Task: estimate the HSE06+D3 result for a zirconium-on-hafnium substitution (Zr(Hf)) in HfI4 (P2/c) (Zr doping level: 25%).
Answer: a-axis lattice constant 7.345 Å, b-axis lattice constant 8.725 Å, cell length c 7.086 Å, average bond length at the dopant site (6 nearest neighbors) 2.870 Å and per-atom volume change ΔV/V0 0.440 %

Q: What does DFT-PBEsol give for a sodium-on-calcium substitution (Na(Ca)) in pyrochlore Ca2Nb2O7 (1 in every 8 substituted)?
A: The cell spin magnetic moment is 1 μB and the largest single-site spin moment (m_max) is 0.332 μB.

Q: What does DFT-r2SCAN give for a neutral nickel-site vacancy (V(Ni)) (site 3 of 4) in TiNi9Sb2 (P4/mmm) (simulation box of 48 atoms)?
A: The electronic density of states near the Fermi level (within about 0.4 eV) is 0.638 states/eV per atom.

Q: What does DFT-r2SCAN give for a silicon-on-cobalt substitution (Si(Co)) in L12 TaCo3 (1 in every 24 substituted)?
A: The substitutional energy is -0.98 eV.

Task: estimate the DFT-PBEsol result for Ta4ZnGaC2 (P-6m2).
Answer: electronic density of states near the Fermi level (within about 0.2 eV) 0.341 states/eV per atom, G_VRH 118.0 GPa, polycrystalline Young's modulus (Hill) 295.8 GPa, c11 361.8 GPa, c12 121.8 GPa and c13 134.3 GPa

Q: What does MACE-MPA-0 (machine-learned potential) give for a neutral niobium-on-gold antisite (Nb(Au)) in Ta3Nb2Au (P4/mmm) (24-atom cell, chemical potentials of the pure elements)?
A: The E_f is 0.30 eV.

Task: estimate the DFT-HSE06 result for a germanium-on-nitrogen substitution (Ge(N)) in Na5MoNO4 (Cmcm) (1 in every 4 substituted).
Answer: cell spin magnetic moment 1 μB and largest single-site spin moment (m_max) 0.272 μB

Q: What does HSE12s give for a (11-20)-oriented RbNbCl6 surface (R-3m) (film thickness 9.6 Å)?
A: The electron affinity χ is 4.96 eV.